Computed values

## a-SnO₂:H_i, site-averaged
HSE results
remark: a learned potential made the glass; probably too shallow; leaves out levels buried in the valence band, so may be too shallow
EKS(H, occupied) − EC at charge state -1: -1.52 eV